First-principles data

With PBEsol ΔSCF on r2SCAN geometries, we obtain for an In_{i} center in monoclinic IGZO (space group P2/m) (Ga and Zn ordered in rows, charge +3, on the In site with 6 O at 2.17 to 2.23 Å, atom: In with 5 O at 2.03 to 2.20 Å and 1 Zn at 2.90 Å, part of the defect) (remark: such values missed their lab check, which had only other elements) a core-level In 3d binding-energy shift (relative to the mean over In's sites in the perfect crystal) of 1.27 eV.
Calculations on an In atom (with a share of the trapped electrons; neighbours O at 2.05, 2.10 and 2.24 Å; nearest metal Ga at 2.62 Å; 2.09 Å from the defect) at an O vacancy holding one H (charge -1; as H on metal; the missing O was bonded to 2 In, 1 Ga and 1 Zn; nearest metals Ga at 2.1 Å, In at 2.1 Å, Zn at 2.4 Å, In at 2.5 Å and In at 3.6 Å) in In-Ga-Zn oxide (amorphous, 3:2:1 metal atomic ratio) with HSE06 ΔSCF on r2SCAN geometries (remark: not checked against measurements; a learned potential made the glass; metals trap two of the electrons, and in HSE06 such forms are almost never as stable as charge +1; includes a lasting rearrangement of the glass; without the cell's charged background, about 0.2 eV higher per unit of positive charge) yield a core-level In 3d binding-energy shift (relative to its element's mean in the defect-free film) of -0.11 eV.
With r2SCAN ΔSCF, we obtain for an In atom (neighbours O at 2.03, 2.05, 2.15, 2.20 and 2.22 Å; nearest metal In at 3.12 Å; 2.31 Å from the defect) at an O vacancy (charge +2; the missing O was bonded to 4 In; nearest metals In at 1.9 Å, In at 2.3 Å, In at 2.6 Å, In at 2.8 Å and In at 3.0 Å) in In2O3 in the amorphous state (remark: not checked against measurements; a learned potential made the glass; without the cell's charged background, about 0.2 eV higher per unit of positive charge) a core-level In 3d binding-energy shift (relative to its element's mean in the defect-free film) of 0.47 eV.
Calculations on an In atom (neighbours O at 2.05, 2.10, 2.17, 2.17 and 2.26 Å; nearest metal Ga at 3.27 Å; 2.71 Å from the defect) at interstitial H (charge +1; as a hydroxyl; nearest metals In at 2.7 Å, In at 2.7 Å, In at 2.9 Å, Ga at 2.9 Å and In at 3.0 Å) in amorphous In-Ga oxide (In:Ga = 1:1) with HSE06 ΔSCF on r2SCAN geometries (remark: not checked against measurements; a learned potential made the glass; without the cell's charged background, about 0.2 eV higher per unit of positive charge) yield a core-level In 3d binding-energy shift (relative to its element's mean in the defect-free film) of 0.42 eV.
With HSE06 ΔSCF, we obtain for an In atom (bonded to 4 O at 2.14 to 2.29 Å and 1 Zn at 2.60 Å; 2.2 Å from the defect's centre; 4.6 Å into the amorphous In3GaZn2O8 from the interface) at an O vacancy (charge 0; 2.8 Å into the amorphous In3GaZn2O8 from the interface) in a stack of amorphous Al2O3 on an amorphous In3GaZn2O8 substrate (remark: atoms' shifts narrowly missed their lab check; one small model of the interface; includes a wider rearrangement of the stack) a core-level In 3d binding-energy shift (relative to the mean line inside the amorphous In3GaZn2O8 without the defect) of -0.80 eV.
With r2SCAN ΔSCF, we obtain for an In atom (neighbours O at 2.12, 2.12, 2.13 and 2.18 Å; H at 1.80 Å; nearest metal Ga at 3.12 Å; 1.8 Å from the defect) at interstitial H (charge -1; as H on metal; nearest metals In at 1.8 Å, In at 2.0 Å, Ga at 2.8 Å, In at 3.0 Å and Ga at 3.1 Å) in amorphous In-Ga oxide (In:Ga = 3:1) (remark: not checked against measurements; a learned potential made the glass; usually not the lowest form at this charge; without the cell's charged background, about 0.2 eV higher per unit of positive charge) a core-level In 3d binding-energy shift (relative to its element's mean in the defect-free film) of -0.18 eV.
Calculations on an In atom (neighbours O at 2.01, 2.11, 2.11, 2.14 and 2.24 Å; nearest metal Zn at 3.17 Å; 2.41 Å from the defect) at interstitial H (charge +1; as a hydroxyl; nearest metals In at 2.4 Å, Ga at 2.5 Å, Ga at 2.6 Å, Ga at 2.8 Å and Ga at 3.0 Å) in amorphous In-Ga-Zn oxide (In:Ga:Zn = 1:4:1) with r2SCAN ΔSCF (remark: not checked against measurements; a learned potential made the glass; without the cell's charged background, about 0.2 eV higher per unit of positive charge) yield a core-level In 3d binding-energy shift (relative to its element's mean in the defect-free film) of 0.25 eV.
Calculations on an In atom (with a share of the trapped electrons; neighbours O at 2.12, 2.23, 2.25 and 2.28 Å; H at 2.03 Å; nearest metal Ga at 2.76 Å; 1.98 Å from the defect) at an O vacancy holding one H (charge -1; as H on metal; the missing O was bonded to 3 In and 1 Ga; nearest metals Ga at 1.4 Å, In at 2.0 Å, In at 2.5 Å, In at 3.6 Å and Ga at 3.9 Å) in amorphous In-Ga-Zn oxide (In:Ga:Zn = 3:1:1) with LAK ΔSCF on r2SCAN geometries (remark: not checked against measurements; a learned potential made the glass; metals trap two of the electrons, and in HSE06 such forms are almost never as stable as charge +1; without the cell's charged background, about 0.2 eV higher per unit of positive charge) yield a core-level In 3d binding-energy shift (relative to its element's mean in the defect-free film) of -0.22 eV.
Calculations on an In atom (bonded to 1 N at 2.12 Å and 5 O at 2.13 to 2.31 Å; bonded to the added N; 1.8 Å into the amorphous InGaZnO4 from the interface) at N on O's site with added H (charge 0; 0.6 Å into the amorphous InGaZnO4 from the interface) in a stack of amorphous SiO2 on amorphous InGaZnO4 (model 2) with PBEsol ΔSCF on HSE06 geometries (remark: atoms' shifts narrowly missed their lab check; one small model of the interface) yield a core-level In 3d binding-energy shift (relative to the same atom without the defect) of -0.09 eV, an initial-state part of the In 3d shift (relative to the same atom without the defect) of -0.04 eV and a final-state (screening) part of the In 3d shift (relative to the same atom without the defect) of -0.05 eV.
Calculations on the nearest metal to an H on metal at an O vacancy holding two H (charge 0) in In-Ga-Zn oxide (amorphous, 4:2:3 metal atomic ratio) with HSE06 ΔSCF on r2SCAN geometries (remark: not checked against measurements; a learned potential made the glass) yield a core-level In 3d binding-energy shift (relative to its element's mean in the defect-free film, mean over 8 sites where that is In) of -0.03 eV, a core-level In 3d binding-energy shift (relative to its element's mean in the defect-free film, lowest of 8 sites where that is In) of -0.30 eV, a core-level In 3d binding-energy shift (relative to its element's mean in the defect-free film, highest of 8 sites where that is In) of 0.12 eV and a scatter (1σ) of the core-level In 3d binding-energy shift (over 8 sites where that is In) of 0.14 eV.
With r2SCAN ΔSCF, we obtain for an In atom (neighbours O at 2.07, 2.10, 2.15, 2.15 and 2.23 Å; nearest metal Zn at 2.94 Å; 2.32 Å from the defect) at an O vacancy (charge +2; the missing O was bonded to 3 In and 1 Ga; nearest metals In at 2.3 Å, In at 2.3 Å, Ga at 2.5 Å, In at 2.6 Å and In at 3.4 Å) in In-Ga-Zn oxide (amorphous, 5:1:3 metal atomic ratio) (remark: not checked against measurements; a learned potential made the glass; without the cell's charged background, about 0.2 eV higher per unit of positive charge) a core-level In 3d binding-energy shift (relative to its element's mean in the defect-free film) of 0.25 eV.
With HSE06 ΔSCF on r2SCAN geometries, we obtain for an In atom (neighbours O at 2.01, 2.10, 2.11 and 2.15 Å; nearest metal In at 3.33 Å; 2.13 Å from the defect) at an O vacancy (charge +2; the missing O was bonded to 3 In; nearest metals In at 2.1 Å, In at 2.6 Å, In at 3.4 Å, In at 3.5 Å and In at 3.5 Å) in indium zinc oxide (amorphous, 2 In per 1 Zn) (remark: not checked against measurements; a learned potential made the glass; without the cell's charged background, about 0.2 eV higher per unit of positive charge) a core-level In 3d binding-energy shift (relative to its element's mean in the defect-free film) of 0.53 eV.